Calculated properties

Compound; Space group; System; Functional; Remark; Result
clean (110)-oriented tungsten surface; -; one impact of a neutral 25 eV Ar atom, incident along the normal, on a line that passes 0.87 Å from W at the top and 0.84 Å from W 2.1 Å below the top, slab at 0 K, at the moment of the greatest force on the projectile; RPBE on r2SCAN geometries; "not checked against measurements; one trajectory, not a mean"; P.E. w.r.t. the resting slab and a non-interacting projectile 17.31 eV
the reaction Rh(acac)* + O* → Rh(CH3C(O)CHC(CH2)O)* + OH* on Rh(211); -; acac: acetylacetonate; harmonic transition-state theory on optB88-vdW//rev-vdW-DF2; the same calculation in rev-vdW-DF2 missed its lab check on barriers; "log10 of the forward rate constant in s⁻¹ at 200 °C, per site at unit coverages 1.1; log10 of the forward rate constant in s⁻¹ at 300 °C, per site at unit coverages 3.0; log10 of the forward rate constant in s⁻¹ at 400 °C, per site at unit coverages 4.4; log10 of the reverse rate constant in s⁻¹ at 300 °C, per site at unit coverages -2.0"
a-In–Ga–Zn–O with cation ratio In:Ga:Zn = 2:1:1; -; "In atom (bonded to 6 O; 3.92 Å from the defect) at an O vacancy (charge 0; the missing O was bonded to 2 In, 1 Ga and 1 Zn; nearest metals Zn at 1.4 Å, In at 2.3 Å, In at 2.4 Å, Ga at 2.4 Å and Zn at 3.5 Å)"; r2SCAN meta-GGA; "such values missed their lab check, which had only other elements; a learned potential made the glass; it may ionize in a larger cell"; "¹¹⁵In C_Q 345 MHz; electric field gradient asymmetry parameter 0.85"
monoclinic (P21/c) Hf0.5Zr0.5O2 with Ba on 3.12% of the cation sites and compensating vacancies on 1.56% of the O sites; -; clamped to the polar phase's (111) plane at +1% biaxial strain, in its own lowest orientation, one quasi-random Zr16Hf15BaO63 cell; r2SCAN meta-GGA; not checked against measurements; "mean static dielectric constant at fixed strain 20.4; clamped out-of-plane static dielectric constant, long axis tilted ~55° and 2-fold axis ~55° from the film normal, the normal lying within the obtuse angle 22.1; one third of the trace of the optical dielectric tensor 4.85; lowest eigenvalue of the clamped static dielectric tensor 17.5; second-largest principal static permittivity at constant strain 21.3; ε_max^S (static, largest principal value) 22.3"
a-In–Ga–Zn–O with cation ratio In:Ga:Zn = 3:1:2; -; "O atom (bonded to 4 In; 3.15 Å from the defect) at an O vacancy holding one H (charge +1; as H on metal; the missing O was bonded to 2 In, 1 Ga and 1 Zn; nearest metals In at 2.0 Å, In at 2.2 Å, Ga at 2.3 Å, Zn at 2.9 Å and Ga at 3.3 Å)"; r2SCAN meta-GGA; "such values missed their lab check; a learned potential made the glass"; "¹⁷O NMR quadrupolar coupling parameter C_Q 1.11 MHz; electric field gradient asymmetry parameter 0.67"
gas-phase dissociative electron attachment e⁻ + Sn(nBu)Cl2 → SnCl2⁻ + nBu; -; -; r2SCAN-D4//ωB97X-D3(BJ); not checked against measurements; thermodynamic energy threshold E_thr at 0 K -0.82 eV
beta-Si3N4; P63/m; Sb on N's site, charge +1, spin 1/2, on the N site with 3 Si at a mean 1.74 Å, about Cs symmetry, nucleus: Si with 3 N at 1.72 to 1.77 Å and 1 Sb at 2.41 Å, 2.41 Å from the atom with the most spin, mean of 2 alike; DD-PBE0 on HSE06 geometries; "this charge is never the stable one; the isotropic part lacks core polarization"; "A_iso(²⁹Si) 7.92 MHz; b(²⁹Si) (A∥ = a + 2b) -1.75 MHz"
hexagonal N1 V1; P-6m2; vacancy-mediated Co diffusion, occupying the V lattice site, associated with a missing V atom; r2SCAN meta-GGA; not checked against measurements; vacancy–solute binding energy, positive for attraction 0.25 eV
tetragonal (P42/nmc) HfO2 with Al on 6.25% of the cation sites and Nb on 6.25% of the cation sites; -; clamped to the polar phase's (001) plane at 0% biaxial strain, in its own lowest orientation, one quasi-random Hf28Al2Nb2O64 cell; DFT-LDA; "not checked against measurements; the tetragonal cell is distorted, and is tetragonal only on average"; "minimum pseudocubic lattice parameter 4.941 Å; length of the middle pseudocubic axis 5.019 Å; long-axis lattice parameter of the pseudocubic cell 5.179 Å"
methylated amorphous SiO2 (a model of SiOCH), with 2.8 Si-CH3 and 1.4 OH per nm²; -; "reaction O-H* + Ru(EtCp)2 → O-Ru(EtCp)* + EtCpH (Ru(EtCp)2 = bis(ethylcyclopentadienyl)ruthenium) at a full inhibitor layer of benzoic acid (bound by PhCOOH + OH* → C7H5O2* + H2O; 0.7 per nm²), 1.45 nm² cell"; rev-vdW-DF2//r2SCAN+rVV10; "not checked against measurements; an unconfirmed saddle; one patch of a glass that a learned potential made; the slab may have a lower form"; "ΔE‡ relative to the separated reactants 1.67 eV; barrier height measured from the adsorbed state 2.42 eV; ETS(inhibited) − ETS(uninhibited), each at its best site 0.47 eV"
AlN; P63mc; wurtzite structure, in shear on (10-10) along [0001], other stresses relaxed; r2SCAN meta-GGA; -; modulus of rigidity at low strain 124 GPa
wurtzite ZnO; P63mc; F on O's site next to Sn on Zn's site, charge +1, atom: O with 3 Zn at 1.99 to 2.03 Å and 1 Sn at 2.09 Å, 2.1 Å from the defect; PBEsol ΔSCF on r2SCAN geometries; such values missed their lab check; ΔBE(O 1s) vs. defect-free bulk 0.57 eV
single gas-phase pair of neutral S and Co atoms; -; lowest-lying state found, classical elastic scattering, repulsive part of the interaction, vs. relative kinetic energy; scalar-relativistic r2SCAN; not checked against measurements; "transport cross section at 100 eV 2.84 Å²; transport cross section at 300 eV 1.75 Å²; transport cross section at 1000 eV 0.909 Å²; transport cross section at 3000 eV 0.426 Å²"
Al5W; P6322; Al-W divacancy; r2SCAN meta-GGA; "this method missed its lab check on diffusion in compounds; uses lower magnetic states in which it wasn't relaxed"; effective defect formation energy in the stoichiometric compound at 300 °C 3.14 eV
single gas-phase pair of neutral Se and Pt atoms; -; lowest-energy state found, zero impact parameter, as a function of c.m. collision energy; scalar-relativistic r2SCAN; "not checked against measurements; lacks spin-orbit coupling, which matters here"; "minimum approach distance at an energy of 1 eV 1.723 Å; minimum approach distance at an energy of 3 eV 1.674 Å; minimum approach distance at an energy of 10 eV 1.557 Å; minimum approach distance at an energy of 30 eV 1.386 Å; minimum approach distance at an energy of 100 eV 1.153 Å"
an O vacancy in amorphous InGaZnO4 (cooled at 270 K/ps); -; 168-atom sample no. 8, Fermi level at the conduction band minimum, against ½O2; DD-PBE0; "a learned potential made the glass; not checked against measurements; corrected for the glass's own relaxation"; formation energy of the most stable site plus percolation barrier for migration, charge +2 4.46 eV
wurtzite GaN with Ca on 25% of the cation sites and Sn on 25% of the cation sites; -; stress-free, one quasi-random Ga24Ca12Sn12N48 cell; r2SCAN meta-GGA; "the same calculation in r2SCAN+rVV10 missed its lab check; the gap is narrow, which makes responses unsure"; "εxx^∞ (x ⊥ c) 6.28; ε∞ (E ∥ c) 6.52"
bare Ru(0001); -; Al atom (bonded to 2 C, and to 3 Ru of the surface) of intact adsorbed AlHMe2, coverage 0.99 per nm²; r2SCAN ΔSCF on r2SCAN+rVV10 geometries; "its lab check passed, but had no case like this; its calibration, in a metal, may not carry over; at best metastable, as a reacted form is lower"; Al 2p3/2 XPS peak position on a Fermi-referenced binding-energy scale calibrated with one measured line 72.40 eV
gas-phase ion-pair formation e⁻ + RhCp(CO)(NCMe) → Rh(CO)(NCMe)⁺ + Cp⁻ + e⁻; -; NCMe: acetonitrile; ωB97M-V//ωB97X-D3(BJ); "not checked against measurements; a ground state's spin is unsure"; thermodynamic energy threshold E_thr at 0 K 7.65 eV
carbon dangling bond (three silicon neighbors) with added fluorine near the interface between SiO2 and the polar faces of 4H-SiC; -; 0.9 Å deep in 4H-SiC, interface 2, C-face (000-1) 4H-SiC/SiO2; HSE06 hybrid DFT; "one site in one model; the site was built around H, so may be tight; a lower structure may be missing; not checked against measurements"; "energy change on passivation with the atomic chemical potential set by F2 molecules and the Fermi level at the center of the 4H-SiC bandgap (negative if energy is released) -3.04 eV; passivation reaction energy (negative if exothermic) from HF, releasing 1/2 H2 (Fermi level at mid-gap of 4H-SiC) -0.13 eV"
SiH3Br(a) → SiH3(a) + Br(a) on Si-terminated C54-TiSi2(111) with 17.6 atoms/nm² of predeposited Si; -; slab area 1.36 × 10⁻¹⁴ cm² per cell; optB88-vdW//rev-vdW-DF2; "the same calculation in rev-vdW-DF2 missed its lab check on clean surfaces' barriers; the surface itself rearranges; the layer rearranges into a lower form than its reference; the layer has a lower arrangement that the search missed; counts from the reactant's rearranged layer; the search may have missed a lower arrangement of the layer"; "barrier height from the adsorbed reactant to the transition state 0.26 eV; reverse activation barrier from the separately adsorbed products 2.08 eV"
gaseous MoClBr4⁺; -; singlet, cation of: tetrabromochloromolybdenum; B2GP-PLYP-D3(BJ)//ωB97X-D3(BJ); a ground state's spin is unsure; singlet–triplet electronic energy gap (ET − ES) 0.73 eV
gas-phase ion-pair formation e⁻ + PtCp(OH) → Pt(OH)⁻ + Cp⁺ + e⁻; -; -; ωB97M-V//ωB97X-D3(BJ); not checked against measurements; thermodynamic energy threshold E_thr at 0 K 9.90 eV
a-In–Ga–Zn–O with cation ratio In:Ga:Zn = 4:1:1; -; "23 O atoms (those within 4 Å of the defect) at an O vacancy holding one H (charge -1; as H on metal; the missing O was bonded to 3 In and 1 Ga; nearest metals In at 1.6 Å, In at 1.7 Å, In at 2.5 Å, In at 3.3 Å and In at 3.4 Å)"; r2SCAN meta-GGA; "not checked against measurements; a learned potential made the glass; it may ionize in a larger cell; metals trap two of the electrons, and in HSE06 such forms are almost never as stable as charge +1; without the cell's charged background, about 0.2 eV higher per unit of positive charge"; average initial-state O 1s BE shift vs. the same atoms in the defect-free cell -0.18 eV
bare Mo(110); -; "reaction GaCl3 → GaCl2* + Cl* at a full inhibitor layer of (dimethylamino)trimethylsilane (bound by SiMe3(NMe2) → SiC5H14N* + ½ H2; 2.0 per nm²), less one molecule per cell,, 1.54 nm² cell, gas at 10 Pa"; transition-state theory on optB88-vdW//r2SCAN+rVV10; "not checked against measurements; an upper limit; with estimated vibrations"; log10 of the reaction probability per surface collision at 250 °C 0.0
hydroxyl-covered (111) facet of bixbyite-structured In2O3 carrying 3.4 bridged OH groups per square nanometer, after taking up 3.4 HCl per square nanometer; -; periodic surface cell, 1.78 nm² in area; r2SCAN+rVV10; "a rebuilt layer, which a real surface needn't reach; from a provisional projection"; "average In-O back-bond ICOHP before surface modification (bonds that stay intact, surface In that receives 1 added Cl) -3.60 eV; average In-O back-bond ICOHP after surface modification (unbroken bonds, surface In with 1 added Cl) -3.42 eV"
rutile-type TiO2 with 1 Al and 1 Ta substituted on the Ti sublattice per 8-formula-unit cell; -; (101) epilayer commensurately strained on IrO2, most stable atomic arrangement identified, sp. gr. P1; r2SCAN+rVV10; "not checked against measurements; for one orientation of the dopants"; "fraction of O character at the top of the valence band 0.98; Ti weight at the conduction band minimum (CBM) 0.89; O weight at the conduction band minimum (CBM) 0.06; Ta weight at the conduction band minimum (CBM) 0.05"
Hf0.5Zr0.5O2 (polar orthorhombic Pca2₁) doped with Ca on 6.25% of the cation sublattice and charge-balanced by vacancies on 3.12% of O sites; -; (001) layer biaxially strained by -2%, one Hf15Zr15Ca2O62 quasirandom cell, no configurational averaging; r2SCAN+rVV10; -; "effective CN of Ca 5.8; d_mean(Ca), bond length 2.289 Å; effective CN of Hf 6.6; d_mean(Hf), bond length 2.110 Å; effective CN of Zr 6.6; d_mean(Zr), bond length 2.125 Å"
the gas-phase dissociative electron attachment e⁻ + YCl3(PH3) → YCl3⁻ + PH3; -; -; CCSD(T)//ωB97X-D3(BJ); not checked against measurements; thermodynamic energy threshold E_thr at 0 K -0.70 eV
gaseous Mo(CO)(PH3); -; name: carbonyl(phosphine)molybdenum; PBE0-D3(BJ)//ωB97X-D3(BJ); "a ground state's spin is unsure; the neutral has a lower form"; quintet–triplet electronic energy gap (EQ − ET) 0.07 eV
interstitially incorporated Mg in amorphous WN; -; atom relaxed after insertion at the largest voids, unweighted mean over sites; RPBE on r2SCAN geometries; "not checked against measurements; a learned potential made the glass; the glass settled further at some sites"; solution energy referenced to bulk Mg -0.89 eV
single Sc vacancy at the mixed Sc/Si-terminated ScSi(010) surface (CrB type); -; unreconstructed, termination with the lowest surface energy; r2SCAN meta-GGA; "this method missed its lab check on pure metals' adatoms; uses lower magnetic states in which it wasn't relaxed"; "migration barrier parallel to [001] 2.98 eV; sum of formation and migration energies for diffusion along [001], stoichiometric composition at 300 °C 3.59 eV; migration energy perpendicular to [001] 3.15 eV; diffusion activation energy normal to [001], including the defect formation energy, for the stoichiometric crystal at 300 °C 3.77 eV"